Calculations on the (1 1 2) facet of Mo3Ta2 (space group I4/mmm) with r2SCAN+rVV10 yield a surface energy of 3.5 J/m^2.